Calculated properties

1. CuAu-ordered Ga2SbAs [P-4m2], +2.25% biaxial strain in the (100) plane: r²SCAN (remark: without LO-TO splitting) ω_max(Γ) 235 cm⁻¹
2. ordered GeTe0.5Se0.5 [No. 26]: r²SCAN+rVV10 theoretical band gap Eg 0.50 eV